[DFT-r2SCAN] Ho2Pd6Be (Fm-3m): modulus of rigidity = 29 GPa, Young's modulus (Y) = 82 GPa
[DFT-r2SCAN] tetragonal Nb5S4 (I4/m): modulus of rigidity = 65 GPa, Young's modulus (Y) = 168 GPa
[DFT-r2SCAN] tetragonal YPd12Bi3 (P4/mmm): modulus of rigidity = 41 GPa, Young's modulus (Y) = 113 GPa
[DFT-PBEsol] B2 OsAl: modulus of rigidity = 129 GPa, Young's modulus (Y) = 332 GPa